First-principles data

When Sr2MnWO6 in R-3 is calculated with r2SCAN+U, the ΔEf is -2.60 eV/atom. We ran GGA-PBE on Eu₂NbMoN₄ in Pmma, orthorhombic and found that its ΔEf is -0.97 eV/atom. When K₂UGeO₆ in P4₂/m, tetragonal is calculated with r2SCAN+rVV10, the ΔEf is -2.60 eV/atom. We ran r2SCAN+U on LiMnVF6 in P42nm and found that its ΔEf is -3.13 eV/atom. We ran GGA-PBE on scandium monoboride in R3̄m, rhombohedral and found that its ΔEf is -0.62 eV/atom. When Ba₂MnTeO₆ in Fm3̄m, cubic is calculated with r2SCAN+U+rVV10, the ΔEf is -2.44 eV/atom. In the lab, MgCl2 (chlormagnesite, R-3m) shows a formation enthalpy of -641.3 kJ/mol (298.15 K). When magnesium chloride in P6̄2m, hexagonal is calculated with vdW-DF-cx, the ΔEf is -1.78 eV/atom. We ran r2SCAN+rVV10 on HgSeS2 in P-421m and found that its ΔEf is 0.04 eV/atom. We ran r2SCAN+U on Cr2P2O7 in C2/m and found that its ΔEf is -2.33 eV/atom. When KNaSnSb₂ in I4̄m2, tetragonal is calculated with r2SCAN+rVV10, the ΔEf is -0.38 eV/atom. When Ga(OH)F₂ in Pna2₁, orthorhombic is calculated with GGA-PBE, the ΔEf is -1.99 eV/atom. We ran PBE+U on Mn₅O₈ in R3̄m, rhombohedral and found that its ΔEf is -1.90 eV/atom. We ran r²SCAN on YNi₂As₃ in I4/mmm, tetragonal and found that its ΔEf is -0.67 eV/atom. When GdPaO4 in R-3m is calculated with GGA-PBE, the ΔEf is -3.67 eV/atom. We ran r2SCAN+rVV10 on Sc₃CNCl₂ in R3m, rhombohedral and found that its ΔEf is -1.93 eV/atom. We ran r²SCAN on Na₂MgC₄ in P4̄m2, tetragonal and found that its ΔEf is 0.19 eV/atom. When Hf₃Ni₂IrH₃ in C2/c, monoclinic is calculated with r²SCAN, the ΔEf is -0.54 eV/atom. We ran r²SCAN on SmCd3 in Pm-3m and found that its ΔEf is -0.28 eV/atom. We ran r2SCAN+rVV10 on Li₃MoO₄(OH) in R3m, rhombohedral and found that its ΔEf is -2.11 eV/atom. When NaBaPO₄ in I4̄, tetragonal is calculated with GGA-PBE, the ΔEf is -2.53 eV/atom. We ran r²SCAN on BaCu₂Ge₂ in C2/m, monoclinic and found that its ΔEf is -0.34 eV/atom. When NaNiRuO₄ in P2/c, monoclinic is calculated with r2SCAN+U, the ΔEf is -1.38 eV/atom. When Cs₂Rh₃Nb₃Te₁₂ in P1, triclinic is calculated with r2SCAN+rVV10, the ΔEf is -0.64 eV/atom. When ordered Mg₀.₅Zn₀.₅Se₀.₅S₀.₅ in I2₁2₁2₁, orthorhombic is calculated with r2SCANh, the ΔEf is -1.26 eV/atom.